With r²SCAN, we obtain for a neutral Ar interstitial in Ca6AuAg [I4/mmm] (32-atom cell) a max. displacement of host atoms of 0.383 Å.
With r²SCAN, we obtain for a neutral H_i center in monoclinic tin sesquiselenide (Sn2Se3) [Cc] (calculated in a cell of 30 atoms) a max. displacement of host atoms of 1.542 Å.
With r2SCAN+D3(BJ), we obtain for a neutral Se vacancy in NbMoS2Se2 [P-6m2] (24-atom cell) (remark: doubtful: the cells may differ in a second way, such as a distortion that only some of them made, so their differences needn't come from the stated change) a max. displacement of host atoms of 0.057 Å.
With r²SCAN, we obtain for a neutral Al_i center in orthorhombic PdHfSi [Pnma] (calculated in a cell of 24 atoms) a max. displacement of host atoms of 1.172 Å.
With GGA-PBEsol, we obtain for a neutral Li_i center in trigonal RuPbTeO6 [P312] (calculated in a cell of 27 atoms) a max. displacement of host atoms of 0.159 Å.
With HSE, we obtain for a neutral Te interstitial in CdGeTeO6 [P312] (27-atom cell) a max. displacement of host atoms of 1.308 Å.
Calculations on a neutral H interstitial in Mg8Rh2Au [P-1] (33-atom cell) with r²SCAN yield a max. displacement of host atoms of 0.089 Å.
Calculations on a neutral Sn_i center in monoclinic ordered Sn0.5Ge0.25Si0.25 [Pm] (calculated in a cell of 24 atoms) with r²SCAN yield a max. displacement of host atoms of 2.713 Å.
Calculations on a neutral In_i center in trigonal In2Te [P-3m1] (calculated in a cell of 54 atoms) with r²SCAN yield a max. displacement of host atoms of 0.356 Å.
With GGA-PBEsol, we obtain for a neutral Sb_i center in tetragonal NpSbSe [P4/nmm] (calculated in a cell of 24 atoms) a max. displacement of host atoms of 2.093 Å.
With r²SCAN, we obtain for a neutral Cu_i center in triclinic Ga3PAsSb [P1] (calculated in a cell of 24 atoms) a max. displacement of host atoms of 0.178 Å.
With r²SCAN, we obtain for a neutral C_i center in tetragonal RhNb8 [I4/mmm] (calculated in a cell of 27 atoms) a max. displacement of host atoms of 0.450 Å.
With r²SCAN, we obtain for a neutral H_i center in rhombohedral Y5La3S8 [R-3m] (calculated in a cell of 32 atoms) a max. displacement of host atoms of 0.119 Å.
Calculations on a neutral H_i center in rhombohedral Sc8As3Te4S [R-3m] (calculated in a cell of 32 atoms) with r²SCAN yield a max. displacement of host atoms of 0.426 Å.
Calculations on a neutral As interstitial in In6N5As [P31m] (36-atom cell) with r²SCAN yield a max. displacement of host atoms of 1.139 Å.
Calculations on a neutral Sc interstitial in Sc3As2Te [I4/mmm] (30-atom cell) with r²SCAN yield a max. displacement of host atoms of 0.460 Å.
Calculations on a neutral Ge_i center in tetragonal ZnY6GeN8 [P-42m] (calculated in a cell of 32 atoms) with r²SCAN yield a max. displacement of host atoms of 2.465 Å.
Calculations on a neutral C_i center in tetragonal chromium monosilicide (CrSi) [P4/nmm] (calculated in a cell of 32 atoms) with r²SCAN yield a max. displacement of host atoms of 0.278 Å.
Calculations on a neutral Sr_Ba center in orthorhombic SrBaSi [Pnma] (calculated in a cell of 24 atoms) with r²SCAN yield a max. displacement of host atoms of 0.055 Å.
Calculations on a neutral N interstitial in YbGa2Al2 [I4/mmm] (25-atom cell) with r²SCAN yield a max. displacement of host atoms of 0.266 Å.
Calculations on a neutral Al_i center in tetragonal Al6PtBa [P4/mmm] (calculated in a cell of 32 atoms) with r²SCAN yield a max. displacement of host atoms of 0.125 Å.
With r²SCAN, we obtain for a neutral V_S center in orthorhombic barium zinc oxysulfide (BaZnOS) [Pca21] (calculated in a cell of 32 atoms) a max. displacement of host atoms of 0.791 Å.
With r²SCAN, we obtain for a neutral V_B center in orthorhombic Nb5B2As [Fmmm] (calculated in a cell of 32 atoms) a max. displacement of host atoms of 0.110 Å.
With r²SCAN, we obtain for a neutral Ga_i center in tetragonal GaPd5Y [P4/mmm] (calculated in a cell of 28 atoms) a max. displacement of host atoms of 0.084 Å.